monoclinic Y2PdPt (P21/m) was studied in DFT-r2SCAN, where its real relative permittivity (n² − k²) at 633 nm equals 1.1 and its ε″(633 nm) equals 14.
tetragonal LaCoRuSi2 (I-4m2) was studied in DFT-r2SCAN, where its ε2^inter(0.5 eV) equals 27, its ε2^inter(0.75 eV) equals 30, its ε2^inter(1 eV) equals 23, its ε2^inter(1.25 eV) equals 18, its ε2^inter(1.5 eV) equals 17 and its ε2^inter(2 eV) equals 16.
Within DFT-r2SCAN, tetragonal MgPtAu2 (I-4m2) is found to have a mean Mg Bader volume of 5.4 Å^3, a mean Pt Bader volume of 20.9 Å^3 and a mean Au Bader volume of 20.0 Å^3.
Within DFT-r2SCAN, tetragonal CaYIr4Ge4 (P4/mmm) is found to have a R(450 nm) of 39 %, a R(550 nm) of 43 %, a R(633 nm) of 48 % and a R(650 nm) of 49 %.
Within DFT-r2SCAN, hexagonal RhGa2Al6 (P-62m) is found to have a Drude plasma frequency of 6.76 eV, an rms band velocity at the Fermi level of 11.3 ×10⁵ m/s, an interconnect figure of merit ρλ of 12.6 ×10⁻¹⁶ Ω m², a lowest plasma frequency ωp of 5.07 eV, a max. plasma freq. of 9.26 eV and a best-axis ρλ of 7.01 ×10⁻¹⁶ Ω m².
Within DFT-r2SCAN, monoclinic Eu(CO3)F (C2) is found to have an effective mass of holes in the c direction of 5.6 m₀ and a hole mass along the b-axis of 23 m₀.
rhombohedral Cu2ZnSi (R3m) was studied in DFT-r2SCAN, where its mean Cu Bader volume equals 12.1 Å^3, its mean Zn Bader volume equals 12.8 Å^3 and its mean Si Bader volume equals 12.8 Å^3.
orthorhombic Sn2O(CN2) (Pccn) was studied in DFT-r2SCAN, where its electron effective mass along [010] equals 0.36 m₀, its me* along a equals 0.48 m₀ and its electron m* (∥ c) equals 0.99 m₀.
Within DFT-r2SCAN, the 99Ru Mössbauer spectrum of tetragonal TaRuAu (I4mm) is found to have a Ru Mössbauer shift δ (w.r.t. Ru metal) of -0.28 mm/s, a Ru quadrupole coupling constant of -1.33 mm/s, a Vzz(Ru) of -17.1 ×10²¹ V/m² and an electric field gradient asymmetry η at the ruthenium nucleus of 0.00.
monoclinic C14H12N4O3S (P21) was studied in r²SCAN+rVV10, where its electron effective mass along [010] equals 9.0 m₀.
Within r²SCAN+U, ZnNiP2O7 (P-1) is found to have an enthalpy of formation of -2.2 eV atom⁻¹.
Within DFT-r2SCAN, monoclinic Pd3CuTe (P21/m) is found to have a density of states at the Fermi level with spin-orbit coupling of 0.44 per eV per atom.